Simulation summary

rhombohedral ScAl(BO3)2 (R-3) by DFT (r2SCAN) => magnetic moment 0.00 μB per atom